[PBE+D3(BJ)] Tl₂SbBi (P4/mmm, #123) (remark: doubtful): mean Fermi velocity = 6.581 10⁵ m/s
[LDA] elemental bismuth-II (remark: doubtful): mean Fermi velocity = 12.00 10⁵ m/s, energy relative to the Cmce structure = -39.94 meV/atom
[PBEsol] Ag₂Cd (I4/mmm, #139) (remark: doubtful): mean Fermi velocity = 14.00 10⁵ m/s
[r2SCAN] hcp elemental rhodium (remark: doubtful): mean Fermi velocity = 3.916 10⁵ m/s
[PBEsol] InTaO₂ (R-3m, #166) (remark: doubtful): mean Fermi velocity = 6.123 10⁵ m/s
[PBEsol] GdZn₂ (P6/mmm, #191), at a pressure of 3 GPa: mean Fermi velocity = 4.160 10⁵ m/s, spin polarisation near the Fermi level = 12.95 %, largest spin moment on one atom = 7.070 μB
[r2SCAN] Au₃Zn (Pm-3m, #221), using the Au₃Cd cell parameters (remark: doubtful): mean Fermi velocity = 10.63 10⁵ m/s
[RPBE] Li₃Ge (Fm-3m, #225), using the In₃Ge cell parameters: mean Fermi velocity = 5.103 10⁵ m/s
[LAK] NbN (Fm-3m): mean Fermi velocity = 8.640 10⁵ m/s
[RPBE] NiCu (P-6m2, #187): mean Fermi velocity = 3.443 10⁵ m/s
[LAK] MoGePt (I4mm, #107): mean Fermi velocity = 4.869 10⁵ m/s
[WC] Mn2STe (R-3m): mean Fermi velocity = 2.307 10⁵ m/s, largest spin moment on one atom = 3.662 μB
[LDA] GaInNSb (R3m, #160) (remark: doubtful): mean Fermi velocity = 10.16 10⁵ m/s
[PBE+SOC] MgGePBi (R3m, #160), -0.8% [1-100] uniaxial strain: mean Fermi velocity = 6.896 10⁵ m/s
[LDA] WO₂Cl (P4/mmm, #123), (001) in-plane biaxial strain of +0.8%: mean Fermi velocity = 6.509 10⁵ m/s, energy relative to the unstrained cell = 3.734 meV/atom, mean in-plane stress, positive in tension = 4.486 GPa
[r²SCAN+D3(BJ)] Cu₃Pb (P-6m2, #187) (remark: doubtful): mean Fermi velocity = 8.433 10⁵ m/s
[PBE] GaSn₃ (Fm-3m, #225) (remark: doubtful): mean Fermi velocity = 9.229 10⁵ m/s
[PBE] CsCeO₂ (P4/mmm, #123), uniaxial strain ∥ [001]: +2%, transverse dimensions constant: mean Fermi velocity = 0.948 10⁵ m/s, largest spin moment on one atom = 0.454 μB, energy relative to the unstrained cell = 0.621 meV/atom, uniaxial stress, positive in tension = 0.614 GPa
[r2SCAN] rock-salt nickel monohydride: mean Fermi velocity = 4.474 10⁵ m/s
[PBE] elemental tin (Fm-3m, #225) (remark: doubtful): mean Fermi velocity = 14.42 10⁵ m/s
[LDA] 1T-niobium(IV) telluride (P-3m1, #164) (remark: doubtful): mean Fermi velocity = 4.591 10⁵ m/s
[MS2] AuAg (Pm-3m) (remark: doubtful): mean Fermi velocity = 11.54 10⁵ m/s
[PBEsol] ordered Al₀.₅In₀.₅ (P-6m2, #187) (remark: doubtful): mean Fermi velocity = 15.73 10⁵ m/s
[WC] HoB2 (P6/mmm): mean Fermi velocity = 0.513 10⁵ m/s, largest spin moment on one atom = 3.781 μB